DFT results

| Crystal | Space group | Case | Theory | Density of states N(E) averaged over approximately EF ± 0.2 eV [states/eV per atom] |
|---|---|---|---|---|
| HfZrCo4 | F-43m | - | DFT-r2SCAN | 1.261 |
| NbSnZn₆ | P4/mmm | constrained to the NbPd₆Sn lattice | optB88-vdW | 0.386 |